Simulation summary

formula  case  method  remark  r‡(Mo–Cl) for the reacting atoms [Å]  r‡(Mo–W) for the reacting atoms [Å]  r‡(Cl–W) for the reacting atoms [Å]
bare W(110) surface  reaction MoCl5 → MoCl4* + Cl* at a full inhibitor layer of 1,3-dimethylimidazol-2-ylidene (bound by IMe → C5H7N2* + ½ H2; 3.4 per nm²), less one molecule per cell,, supercell area of 1.48 nm²  r2SCAN+rVV10  an unconfirmed saddle  2.89  2.91  2.75